DFT results

We ran DFT (PBEsol) on Rb2AsGeH in P21/m and found that its atomic volume is 27.7 Å3/atom.